Simulation summary

We ran r2SCAN meta-GGA on Mn substituting for Si (next to 3 Ge and 1 Sn) in Sn5Ge4Si3 (P3m1) (1 in 9) (remark: doubtful: the moment doesn't fit the electron count, so bands are partly filled on this k-mesh) and found that its cell spin magnetic moment is 3.667 Bohr magnetons and its maximum atom-resolved spin moment is 4.121 Bohr magnetons. When Ag incorporated on the Sn sublattice in ilmenite-type calcium tin oxide (site fraction 1/6) is calculated with TM, the cell spin magnetic moment is 1 Bohr magnetons and the maximum atom-resolved spin moment is 0.263 Bohr magnetons. We ran r²SCAN+rVV10 on S incorporated on the Cl sublattice in MgK2Cl2I2 (I4/mmm, No. 139) (site fraction 1/10) and found that its cell spin magnetic moment is 1 Bohr magnetons and its maximum atom-resolved spin moment is 0.580 Bohr magnetons. We ran rMS-RPBEl on Sb incorporated on the Se sublattice (site 4 of 7) in Sn3HfSSe7 (P3m1, No. 156) (site fraction 1/21) (remark: doubtful: the moment doesn't fit the electron count, so bands are partly filled on this k-mesh) and found that its cell spin magnetic moment is 0.750 Bohr magnetons and its maximum atom-resolved spin moment is 0.122 Bohr magnetons. We ran r2SCAN meta-GGA on Bi substituting for Se (site 1 of 9) in Hf3Zr2SSe9 (P3m1) (1 in 36) (remark: doubtful: the moment doesn't fit the electron count, so bands are partly filled on this k-mesh) and found that its cell spin magnetic moment is 0.556 Bohr magnetons and its maximum atom-resolved spin moment is 0.198 Bohr magnetons. When a neutral N vacancy (next to 3 Al and 1 Ga) in YGaAl6N8 (P-42m) (32-atom cell) is calculated with r2SCAN meta-GGA (remark: doubtful: the moment doesn't fit the electron count, so bands are partly filled on this k-mesh), the cell spin magnetic moment is 0.852 Bohr magnetons and the maximum atom-resolved spin moment is 0.059 Bohr magnetons. We ran r2SCAN meta-GGA on Ti substituting for V in HfV2WO10 (P4) (1 in 4) and found that its cell spin magnetic moment is 1 Bohr magnetons and its maximum atom-resolved spin moment is 0.312 Bohr magnetons. When Al incorporated on the Ge sublattice in GeSi6 (R-3m, No. 166) (site fraction 1/8) is calculated with DFT-LDA (remark: doubtful), the cell spin magnetic moment is 0.476 Bohr magnetons and the maximum atom-resolved spin moment is 0.029 Bohr magnetons. We ran DFT-LDA on a neutral missing Cl atom in InScRb2Cl6 (R-3, No. 148) (30-atom supercell) and found that its cell spin magnetic moment is 1 Bohr magnetons and its maximum atom-resolved spin moment is 0.509 Bohr magnetons. We ran DFT-LDA on Bi incorporated on the Zn sublattice in ZnBr2 (zinc dibromide) (P42/nmc, No. 137) (site fraction 1/8) and found that its cell spin magnetic moment is 1 Bohr magnetons and its maximum atom-resolved spin moment is 0.296 Bohr magnetons. We ran DFT (PBEsol) on Mn incorporated on the Cr sublattice in HCrO2 (Pc, No. 7) (site fraction 1/12) and found that its cell spin magnetic moment is 1 Bohr magnetons and its maximum atom-resolved spin moment is 3.238 Bohr magnetons. When neutral antisite Mg on the Na sublattice in Bi2Mg2NaK (P4mm, No. 99) (24-atom supercell) is calculated with TPSS (remark: doubtful), the cell spin magnetic moment is 0.119 Bohr magnetons and the maximum atom-resolved spin moment is 0.012 Bohr magnetons. We ran r2SCAN meta-GGA on a neutral missing In atom in InBa3Se4Cl (I4/mcm, No. 140) (36-atom supercell) and found that its cell spin magnetic moment is 1 Bohr magnetons and its maximum atom-resolved spin moment is 0.393 Bohr magnetons. We ran r²SCAN+rVV10 on neutral antisite Fe on the Al sublattice in AlFeO4 (I41md, No. 109) (36-atom supercell) (remark: not the ground state; doubtful: the moment doesn't fit the electron count, so bands are partly filled on this k-mesh) and found that its cell spin magnetic moment is 20.56 Bohr magnetons and its maximum atom-resolved spin moment is 2.595 Bohr magnetons. We ran r²SCAN+D3(BJ)-ATM on Cd incorporated on the Ta sublattice in trirutile magnesium tantalate (site fraction 1/8) (remark: doubtful: the moment doesn't fit the electron count, so bands are partly filled on this k-mesh) and found that its cell spin magnetic moment is 2.78 Bohr magnetons and its maximum atom-resolved spin moment is 0.338 Bohr magnetons. We ran r2SCAN meta-GGA on a neutral missing Ti atom (site 3 of 3) in PdCo4Ti5 (P4/mmm, No. 123) (40-atom supercell) (remark: doubtful) and found that its cell spin magnetic moment is 12.69 Bohr magnetons. We ran r2SCAN meta-GGA on Se incorporated on the Sn sublattice in cubic antiperovskite SnSr3O (site fraction 1/8) and found that its cell spin magnetic moment is 0.000 Bohr magnetons and its maximum atom-resolved spin moment is 0.000 Bohr magnetons. We ran r2SCAN meta-GGA on Cd incorporated on the In sublattice (site 2 of 2) in In2ScNaCl6 (R3, No. 146) (site fraction 1/8) and found that its cell spin magnetic moment is 1 Bohr magnetons and its maximum atom-resolved spin moment is 0.496 Bohr magnetons. When P incorporated on the S sublattice (site 1 of 3) in CdBa2S3 (Pnma, No. 62) (site fraction 1/24) is calculated with r2SCAN meta-GGA, the cell spin magnetic moment is 1 Bohr magnetons and the maximum atom-resolved spin moment is 0.517 Bohr magnetons. We ran vdW-DF on Ca substituting for Sn in ilmenite CdSnO3 (R-3) (1 in 8) and found that its cell spin magnetic moment is 2 Bohr magnetons and its maximum atom-resolved spin moment is 0.174 Bohr magnetons. When neutral antisite Sb on the In sublattice (site 5 of 6) in In6P4AsSb (P3m1, No. 156) (36-atom supercell) is calculated with N12 (remark: doubtful), the cell spin magnetic moment is 0.189 Bohr magnetons and the maximum atom-resolved spin moment is 0.025 Bohr magnetons. When a neutral missing Mn atom in a sheet of MnS2 (manganese disulfide) (36-atom supercell) is calculated with DFT-LDA (remark: doubtful: the moment doesn't fit the electron count, so bands are partly filled on this k-mesh), the cell spin magnetic moment is 29.23 Bohr magnetons and the maximum atom-resolved spin moment is 2.955 Bohr magnetons. We ran r2SCAN meta-GGA on a neutral missing Ge atom in hexagonal rubidium hexafluorogermanate (P63mc, No. 186) (36-atom supercell) (remark: doubtful: the cell, or its vacuum, may be too small for this result) and found that its cell spin magnetic moment is 4 Bohr magnetons and its maximum atom-resolved spin moment is 0.770 Bohr magnetons. When Se incorporated on the O sublattice in kusachiite (copper bismuthate) (site fraction 1/16) is calculated with r²SCAN+D4 (remark: not the ground state), the cell spin magnetic moment is 4 Bohr magnetons and the maximum atom-resolved spin moment is 0.633 Bohr magnetons. We ran r²SCAN+D3(BJ)-ATM on Pt incorporated on the Y sublattice (site 2 of 4) in Y4Ba3O9 (R3, No. 146) (site fraction 1/8) and found that its cell spin magnetic moment is 1 Bohr magnetons and its maximum atom-resolved spin moment is 0.467 Bohr magnetons. We ran DFT (PBEsol) on Si incorporated on the O sublattice in NaCl-type barium monoxide (12.5% Si doping) and found that its cell spin magnetic moment is 2 Bohr magnetons and its maximum atom-resolved spin moment is 1.019 Bohr magnetons. When Ag substituting for Ga (site 1 of 3) in Ga7Te10 (R32) (1 in 14) is calculated with AK13, the cell spin magnetic moment is 0.002 Bohr magnetons and the maximum atom-resolved spin moment is 0.142 Bohr magnetons. We ran HLE16 on Ru substituting for W in WO3 (Pbcn) (1 in 8) and found that its cell spin magnetic moment is 2.001 Bohr magnetons and its maximum atom-resolved spin moment is 1.140 Bohr magnetons. When W substituting for Si (site 4 of 8) in 24R-SiC (R3m) (12.5% W) is calculated with TASK (remark: doubtful: the moment doesn't fit the electron count, so bands are partly filled on this k-mesh), the cell spin magnetic moment is 1.596 Bohr magnetons and the maximum atom-resolved spin moment is 0.989 Bohr magnetons. When a neutral missing As atom in Ca2BaAs2O8 (R-3, No. 148) (26-atom supercell) is calculated with optB88-vdW, the cell spin magnetic moment is 1 Bohr magnetons. We ran DFT (PBEsol) on Hf substituting for Bi in rhombohedral BiFeO3 (R3c) (1 in 6) (remark: doubtful) and found that its cell spin magnetic moment is 0.069 Bohr magnetons and its maximum atom-resolved spin moment is 3.520 Bohr magnetons. When neutral interstitial Se in MnSe2O5 (C2/c, No. 15) (32-atom supercell) is calculated with r2SCAN meta-GGA, the cell spin magnetic moment is 20 Bohr magnetons and the maximum atom-resolved spin moment is 4.383 Bohr magnetons.